{"compound": "(101)-oriented alpha-cristobalite SiO2 with 4.9 Q3 Si-OH surface sites per nm²", "system": "band of the symmetric C-H stretch of CH3 bonded to Si (2 modes per cell) at the reacting site after the step O-H* + SiMe2(NMe2)2 → O-SiMe2(NMe2)* + HNMe2, 1.6 nm² surface cell", "method": "rev-vdW-DF2", "remark": "such values missed their lab check in r2SCAN+rVV10; the product may have lower forms", "harmonic band position averaged over modes with intensities as weights [cm-1]": 2937}
{"compound": "Si(100)-(2×1):H with one H bonded to each Si of every dimer", "system": "band of the antisymmetric C-H stretch of CH3 bonded to O (the higher in wavenumber of 2 such; 2 modes per cell) at the reacting site after the step Si-H* + Si(nPr)(OMe)3 → Si-Si(nPr)(OMe)2* + MeOH, 1.2 nm² surface cell", "method": "DFT-PBEsol", "remark": "the product may have lower forms", "harmonic band position averaged over modes with intensities as weights [cm-1]": 3010}
{"compound": "hydroxyl-terminated monoclinic HfO2(-111) with 2.3 terminal and 2.3 bridged OH per nm²", "system": "band of the antisymmetric C-H stretch of CH3 bonded to C (2 modes per cell) at the reacting site after the step OH* + EtSH → SEt* + H2O, 1.3 nm² surface cell", "method": "rev-vdW-DF2", "remark": "such values missed their lab check in r2SCAN+rVV10; the product may have lower forms", "harmonic band position averaged over modes with intensities as weights [cm-1]": 2995}
{"compound": "gallium nitride (GaN)", "system": "nitrogen-site vacancy neighboring an interstitial hydrogen atom (V_N–H_i), charge 0, Cs symmetry, local vibrational mode: the 3rd highest of 3, a bend or wag of H across its bonds to Ga and Ga", "method": "RPBE at r²SCAN's lattice", "harmonic vibrational wavenumber [cm-1]": 760}
{"compound": "β-Si3N4(0001) with 6.0 NH2/nm² and 6.0 NH/nm²", "system": "band of the N-H stretch of hydrogen-bonded NH2 bonded to two Si (the higher in wavenumber of 2 such; one mode per cell) at the reacting site before the step N-MoCl4* + NH3 → N-MoCl3(NH2)* + HCl (earlier: MoCl5 binds at N-H and loses Cl as HCl; one surface proton had also moved), 1.5 nm² surface cell", "method": "r²SCAN+rVV10", "remark": "such values missed their lab check in r2SCAN+rVV10", "ω_harm [cm-1]": 3193, "harmonic frequency of the deuterated isotopologue (D replacing H) [cm-1]": 2331}
{"compound": "4H-silicon carbide", "system": "substitutional oxygen impurity at the carbon site neighboring an interstitial oxygen atom (O_C–O_i), 4H polytype, charge 0, C1 but nearly Cs symmetry, local vibrational mode: the highest of 3, an asymmetric Si-O-Si stretch", "method": "HSE06 at r²SCAN's lattice", "harmonic vibrational wavenumber [cm-1]": 1127}
{"compound": "amorphous Si2N2O with 1.7 NH2, 3.4 OH and 3.4 NH per nm²", "system": "band of the Si-O stretch of OH bonded to Si (mixed with the motion of the slab's own bonds; the higher in wavenumber of 2 such; 3 modes per cell), 1.2 nm² cell", "method": "DFT-PBEsol", "remark": "such values missed their lab check in r2SCAN+rVV10; one small patch, and a learned potential made the glass", "harmonic band position averaged over modes with intensities as weights [cm-1]": 937}
{"compound": "corundum (alumina)", "system": "substitutional carbon impurity at the oxygen site neighboring a substitutional carbon impurity at the oxygen site (C_O–C_O), charge -1, C1 symmetry, local vibrational mode: the highest of 2", "method": "PBEsol at r²SCAN's lattice", "remark": "its lab check passed, but had no case like this", "harmonic vibrational wavenumber [cm-1]": 973}
{"compound": "otherwise H-covered Ge(001)-2×1, with its top layer of Si", "system": "band of the Si-H stretch of SiH bonded to Cl and two Ge (one mode per cell) at the reacting site before the step Cl* + H* → HCl(g) (with both atoms from the first of two neighbouring top atoms that aren't dimerised (SiH-Cl and SiH-H); each site atom also has an outer H), 2.6 nm² cell", "method": "r²SCAN+rVV10", "ω_harm [cm-1]": 2145, "band position with Morse anharmonic correction [cm-1]": 2064, "harmonic frequency of the deuterated isotopologue (D replacing H) [cm-1]": 1542}
{"compound": "zinc-blende GaP", "space_group": "F-43m", "system": "interstitial P, charge +1, Cs symmetry, local vibrational mode: the 2nd highest of 6 found about its light atoms, mainly a stretch of Ga-P", "method": "RPBE at r²SCAN's lattice", "remark": "further local modes may be missing", "harmonic vibrational frequency (64-site supercell, single k-point) [cm-1]": 449}
{"compound": "zinc-blende GaAs", "space_group": "F-43m", "system": "S on As's site next to Si on As's site, charge 0, Cs symmetry, local vibrational mode: the 3rd highest of 3, mainly a stretch of Ga-Si", "method": "DFT-r2SCAN", "harmonic vibrational wavenumber [cm-1]": 381, "harmonic vibrational frequency (64-site supercell, single k-point) [cm-1]": 384, "ω_harm (defect ²⁸Si → ³⁰Si) [cm-1]": 371}
{"compound": "OH-terminated monoclinic ZrO2(-111) (4.5 bridging OH nm⁻²)", "system": "band of the bend of OH bonded to two Zr (the 3rd highest in wavenumber of 4 such; one mode per cell) at the reacting site after the step O-H* + MoO2Cl2 → O-MoO2Cl* + HCl, 1.3 nm² surface cell", "method": "rev-vdW-DF2", "remark": "such values missed their lab check in r2SCAN+rVV10; the product may have lower forms", "ω_harm [cm-1]": 688}